First-principles data

TiIrCoAl in P4mm, #99 by DFT-PBEsol -> theoretical band gap 0.00 eV